Calculated properties

| Formula | Space group | System | Method | Remark | Result |
|---|---|---|---|---|---|
| clean TiN(100) surface | - | reaction ZrCl4 → ZrCl3* + Cl* at a full inhibitor layer of butanethiol (bound by BuSH → C4H9S* + ½ H2; 5.6 per nm²), 1.78 nm² cell | r²SCAN+rVV10 | other bonds change too; the inhibitors move aside, over an unknown barrier; the reference layer relaxed to a lower form | Bader charge of the reacting Zr atom at the transition state 2.28 e; Bader charge of the reacting Cl atom at the transition state -0.69 e |
| gaseous N,N'-dimethylacetamidine (HMe-amd) | - | N atom (bonded to H and 2 C), isolated molecule | HSE06 ΔSCF on r²SCAN+rVV10 geometries | - | N 1s binding energy (referenced to the vacuum level, calibrated to one measured line) 405.13 eV; EB(N 1s) − EB(N 1s of N bonded to 3 H in gas-phase NH₃) -0.39 eV |
| α-quartz SiO₂ | - | vacancy–germanium complex (V_O–Ge_Si), charge -1, spin 1/2, about C1 symmetry, nucleus: O with 1 Si at 1.58 Å and 1 Ge at 1.84 Å, 1.84 Å from the atom with the most spin | r²SCAN on HSE06 geometries | a lower, rearranged state exists; in a test radical the isotropic part was over 25% off the all-electron value | a_iso(¹⁷O) -26.5 MHz; ¹⁷O axial hyperfine parameter b with A∥ = a + 2b -3.93 MHz |
| hexagonal TaN | P6̄m2 | copper diffusing by the vacancy mechanism, on N's site, paired with a vacancy of N, rich limits set by the pure elements or spontaneous vacancies, ignoring other compounds | PBEsol on r²SCAN geometries | the same calculation in r2SCAN missed its lab check; may not be converged with the cell's size; diffusion in real samples may be far faster | activation energy of diffusion with equilibrium vacancies, Ta-rich 4.53 eV; activation energy of diffusion with equilibrium vacancies, N-rich 7.20 eV |
| F_i in a-Ga-Zn-O (Ga:Zn = 2:1) | - | at a site where it rests at charge -1 as a fluoride ion, with F bonded to Ga at 1.92 Å, Zn at 2.10 Å, Fermi level at the conduction band minimum, against ½F2 | DD-PBE0 | a learned potential made the glass; not checked against measurements; one site in one model | formation energy in charge state -1 -4.27 eV |
| second transition state in the aqueous cleavage of the Ga-O bond of Ga(OH)2(H2O)-OZn(OH)(H2O)2 (a cluster model of an oxide of In, Ga, Zn or Sn, such as IGZO or ITO) by HF | - | 3 further explicit waters, etchant at 1 mol/L, a path on which the metal first binds the new group; at this point: Ga-O breaks | ωB97M-V/SMD//B3LYP-D4 | - | Wiberg bond index (WBI) for the Ga-O bond to the departing group 0.13; charge of the central Ga in Knizia's intrinsic atomic orbital scheme 1.36 e; net atomic charge of the leaving O from IAO population analysis -1.02 e |
| C at the coincidence interface of Ru(0001) with two sheets of graphene | - | one solute atom per 0.82 nm², matched at 13:16 surface cells, rotated by 13.9°, graphene strained by -1% and -1% | r²SCAN+rVV10 | not checked against measurements; an idealized interface, with no sites tried inside the graphene; may not be fully relaxed | interstitial-solute segregation energy to the Ru fracture surface from bulk ruthenium (negative for favorable segregation) -1.76 eV |
| amorphous InGaZnO4 with 6.9 OH per nm² | - | S atom (bonded to H and C, and to Ga of the surface; donating an H bond to O) of intact adsorbed EtSH, coverage 0.86 per nm² | HSE06 ΔSCF on r²SCAN+rVV10 geometries | its lab check passed, but had no case like this; one small patch, and a learned potential made the glass; the surface is metastable, as it has a lower form | S 2p3/2 core-level binding energy (CLBE, from the surface's pre-adsorption vacuum level, aligned to one measured peak) 168.57 eV |
| m-HfO₂(001) between two Ti₃AlC(001) contacts | - | Al atom (bonded to 1 O at 1.87 Å and 8 Ti at 2.76 to 3.04 Å; in the electrode's outer plane) in a stack | r²SCAN ΔSCF | atoms' shifts narrowly missed their lab check; one small model of the interface; the stack's own moments are left out | aluminum 2p photoelectron binding energy Eb below the Fermi level, calibrated to one experimental reference line 72.54 eV |
| Mo(C₆H₆)₂(ads) on Mo₃Si(110) with Si termination | - | - | detailed balance with unit sticking on r²SCAN+rVV10//rev-vdW-DF2 | the same calculation in rev-vdW-DF2 missed its lab check on binding energies | log₁₀ of the desorption rate coefficient in s⁻¹ at 200 °C 5.3; log₁₀ of the desorption rate coefficient in s⁻¹ at 300 °C 7.1; log₁₀ of the desorption rate coefficient in s⁻¹ at 400 °C 8.4 |
| orthorhombic Y₃Ge₄ | Cmcm | r2SCAN structure, axes a < b < c | r²SCAN + Boltzmann transport with a constant mean free path | not checked against measurements | orbital magnetoresistance with the field perpendicular to the current (three-axis average, field × mean free path = 100 T nm) 1.5 %; orbital magnetoresistance with the field perpendicular to the current (three-axis average, field × mean free path = 1000 T nm) 39 %; relative resistivity change from orbital motion in a longitudinal magnetic field, averaged over three axes at Bℓ = 100 T nm 0.66 %; relative resistivity change from orbital motion in a longitudinal magnetic field, averaged over three axes at Bℓ = 1000 T nm 8.6 % |
| germanium (111), monolayer hydrogen-terminated (one H per top Ge atom), after 0.8 H per nm² are replaced by iodine | - | removal of one surface atom as GeI(g), 1.25 nm² cell | HSE06//r²SCAN+rVV10 | not checked against measurements; an upper bound | lowest removal energy found among the sites, with any ligands supplied by the surface 4.85 eV |
| reaction 2 Ru(CO)5(g) + Si3H8(g) → Ru2Si3(s) + 10 CO(g) + 4 H2(g) | - | - | optB88-vdW//rev-vdW-DF2 | this method missed its lab check, putting depositions too far uphill | electronic energy of reaction 3.35 eV; Gibbs free energy of reaction at 200 °C and 1 bar partial pressure of each gas -3.92 eV; Gibbs free energy of reaction at 300 °C and 1 bar partial pressure of each gas -5.29 eV; Gibbs free energy of reaction at 400 °C and 1 bar partial pressure of each gas -6.65 eV |
| Cu atom dissolved interstitially in amorphous ZrSiO₄ | - | Fermi level at mid-gap | PBEsol on r²SCAN geometries | not checked against measurements; a learned potential made the glass | thermodynamically stable charge state 1 e |
| beta-Si3N4 | P63/m | C on Si's site next to O on N's site, charge -1, on the N site with 3 Si at 1.73 to 1.74 Å, atom: O with 2 Si at 1.63 to 1.64 Å, part of the defect | r2SCAN | - | net Bader charge on O in the ground state -1.63 e |
| amorphous Zn₂SiO₄ network | - | reaction Zn-O + H2O → Zn-OH + H-O of one molecule with one Zn-O bond, at one 1.9 Å bond picked as typical, with the attacked Zn bonded to 4 O, and the leaving O to 1 Si and 2 Zn at angles of 113° and 119° to the bond, in the product | r²SCAN+rVV10 | a learned potential made the glass; other bonds change too; the attacked bond doesn't fully break | net atomic charge on the attacked Zn (Bader) 1.34 e; AIM charge on the departing oxygen atom -1.48 e; q_Bader(O of the molecule) -1.25 e; transferred-H Bader charge 0.66 e |
| NF₃/α-Al₂O₃(0001) adsorption system, fluorinated surface with 15.3 bridging fluorine atoms/nm² | - | coverage 0.73 per nm², intact | r²SCAN+rVV10 | - | minimum non-bonding F···F separation, adsorbate to surface 2.86 Å; largest Δd(F-N) on adsorption 0.004 Å |
| clean Cu(111) + 1.5 F/nm² | - | recoil ejection of F from the surface, kick along the outward normal to the F atom, which has 3 F-Cu bonds to the surface and is outermost, 0.66 nm² cell at 0 K | r²SCAN molecular dynamics | this method missed its lab check on differences between elements' cohesive energies; may be off, as the trajectory didn't conserve energy well; the fragment may still share charge with the slab where its flight was stopped | minimum recoil energy for ejection 4.25 eV; Eth(recoil)/E_removal(frozen atoms) 1.02 |
| amorphous Si2N2O with 1.7 NH2, 3.4 OH and 3.4 NH per nm² | - | etch step (*NH)2(*O)Si(OH) + HCl(g) → (*NH)(*O)SiCl(OH) + *NH2 (HCl breaking the Si-N back bond), at the Si that starts bonded to O at 1.62, O at 1.66, N at 1.70 and N at 1.73 Å, whose 1.73 Å bond breaks, 1.18 nm² cell | HSE06-D3(BJ)//r²SCAN+rVV10 | one patch of a glass that a learned potential made; one site of one small amorphous model; the saddle covers only a later part of the step; the surface is metastable, as it has a lower form | calculated thin-slab bandgap (transition state, surface states included) 5.25 eV |
| gas-phase dissociative ionization e⁻ + SiF2(NHtBu) → SiF2 + NHtBu⁺ (rearranged) + 2 e⁻ | - | - | PBE0-D3(BJ)//ωB97X-D3(BJ) | not checked against measurements | thermodynamic threshold (T = 0 K) 7.37 eV |
| gaseous Zr(NMe2)3⁻ | - | singlet, anion of: tris(dimethylamido)zirconium | ωB97X-D3(BJ) | more diffuse functions might bind the anion more | Zr–N distance (center to ligand) 2.073 Å; bond angle ∠(N–Zr–N) 120 degrees |
| cubic Mo | Im3̄m | [010] step on the (100) surface, unreconstructed, one layer high, from the vicinal (701) surface with terraces 10.9 Å wide | LDA on rescaled PBEsol geometries | rough, as it depends on the slab's thickness; such dipoles came out smaller than the few measured ones | dipole moment per step-edge period μ_step (positive for a work function decrease) 0.026 D |
| a-InGaZnO (In:Ga:Zn = 1:2:1) | - | Zn atom (neighbours O at 1.87, 1.92, 2.08 and 2.44 Å; nearest metal Ga at 3.10 Å; 2.49 Å from the defect) at an O vacancy (charge +2; the missing O was bonded to 1 In, 2 Ga and 1 Zn; nearest metals Ga at 2.4 Å, Zn at 2.5 Å, In at 2.5 Å, Ga at 2.8 Å and Ga at 3.6 Å) | LAK on r²SCAN geometries | such values missed their lab check; a learned potential made the glass; the sign means little, as η is near 1 | C_Q (e²qQ/h) of ⁶⁷Zn 37.8 MHz; EFG asymmetry parameter η 0.99 |
| the reaction Ni(CH3N(CH3)CH2C(CH3)O)(dmap)* → Ni(dmap)* + CH3N(CH3)CH2C(CH3)O* on Ni(111) | - | dmap: 1-dimethylamino-2-propoxide | harmonic transition-state theory on optB88-vdW//rev-vdW-DF2 | the same calculation in rev-vdW-DF2 missed its lab check on barriers; no saddle was found on the path | log10 of the forward rate constant in s⁻¹ at 200 °C 10.1; log10 of the forward rate constant in s⁻¹ at 300 °C 10.8; log10 of the forward rate constant in s⁻¹ at 400 °C 11.3; base-10 logarithm of the per-site reverse rate constant in s⁻¹ at 300 °C and unit coverages 9.5 |